First-principles data

compound; system; method; remark; (+/-) level's depth below the conduction band minimum [eV]
substitutional F at the O site in amorphous InGaZnO4; O position, pre-defect bond distances (Å): 1.90 (Ga), 2.13 (Zn), 2.18 (In), 2.25 (In); HSE06; "a learned potential made the glass; not checked against measurements; one site in one model"; -0.55